HSE gives Ag_Si in 3C-silicon carbide (3C polytype, charge +1, spin 1, about C3v symmetry, nucleus: Si with 4 C at 1.88 to 1.89 Å, 1.88 Å from the atom with the most spin, mean of 3 alike) (remark: the isotropic part lacks core polarization) a ²⁹Si isotropic hf coupling (Axx + Ayy + Azz)/3 of 10.1 MHz and an axial component b of the ²⁹Si hyperfine tensor (A∥ = a + 2b) of 0.15 MHz.